{"compound": "clean Si(100)-p(2×2) (buckled dimers) + 13.5 F/nm²", "system": "one impact of a neutral 15 eV Ar atom, impinging along the normal, 0.1 Å off the middle of the widest gap between top atoms, lateral distances 1.44 Å to F sitting 0.5 Å below the top and 0.89 Å to Si sitting 3.5 Å below the top, 0 K slab, depths referenced to the host's top atom (positive below, negative above)", "method": "r2SCAN molecular dynamics", "remark": "one trajectory, not a mean", "projectile d_NN (t = 1.3 fs) [Å]": 3.26, "projectile d_NN (t = 8.9 fs) [Å]": 2.90, "projectile d_NN (t = 16.6 fs) [Å]": 2.66, "projectile d_NN (t = 24.3 fs) [Å]": 2.17, "projectile d_NN (t = 32.6 fs) [Å]": 1.93, "projectile d_NN (t = 41.7 fs) [Å]": 2.15}